Compound & Case & Method & Remark & Result \\
\hline
Mn_Ru defect 4.4 Å below the Ru(10$\bar{1}$1) surface & - & BEEF-vdW on rescaled rev-vdW-DF2 geometries & the same calculation in rev-vdW-DF2 missed its lab check on pure metals & substitution energy relative to an isolated Mn atom and bulk Ru -3.31 eV \\
H in place of one Pd atom in the top plane of the Pd(111) surface & H sits at the side of the vacancy, whose formation is included & RPBE on rescaled rev-vdW-DF2 geometries & the same calculation in rev-vdW-DF2 missed its lab check on pure metals & E$_{subst}$(H_Pd) relative to ½ H$_2$(g) and Pd(s) 0.50 eV; E$_{seg}$ (vs. equivalent site 4.5 Å deep, negative when this site is preferred) -0.38 eV \\
single Sn-for-Ti substitution in the uppermost atomic plane of Ti(0001) & - & BEEF-vdW on rescaled rev-vdW-DF2 geometries & the same calculation in rev-vdW-DF2 missed its lab check on pure metals; magnetic, but relaxed without spin & energy to substitute tin for titanium, with solid α-tin and solid titanium as reservoirs -2.21 eV \\
N-terminated ε-TaN(10$\bar{1}$1) with one Ta atom 0.6 Å below the surface replaced by Pd & - & rev-vdW-DF2 & this method missed its lab check on pure metals & substitutional energy of Pd at the Ta site (μ_Pd and μ_Ta from the pure solids) 1.65 eV \\